Simulation summary

| crystal | system | functional | work function [eV] | lab value |
|---|---|---|---|---|
| gold (Au) | (111) face, film 14.1 angstroms in thickness | DFT-PBEsol | 5.33 | work function = 5.3 eV (single crystal, (111) face) |
| NaCl-type chromium monotelluride | (001) face, film 17.2 angstroms in thickness | DFT-PBE | 4.10 | - |